Formula	Space group	Theory	States at the Fermi level [per eV per atom]
Y<sub>5</sub>GeSe<sub>5</sub>	C2/m	r²SCAN+rVV10	0.20
RhAlO<sub>4</sub>	I4<sub>1</sub>md	DFT (r2SCAN)	0.15
NbCuGeSi	P4/nmm	DFT (r2SCAN)	0.20
Mg<sub>2</sub>La<sub>13</sub>	P-1	DFT (r2SCAN)	1.23
Bi<sub>2</sub>InPd<sub>3</sub>	Cmcm	DFT (r2SCAN)	0.46
BaZnGa	Imm2	DFT (r2SCAN)	0.43
ordered NbW<sub>0.8</sub>Mo<sub>0.2</sub>	P4/mmm	DFT (r2SCAN)	0.58
IrY<sub>6</sub>Se<sub>3</sub>S<sub>2</sub>	C2/m	DFT (r2SCAN)	0.40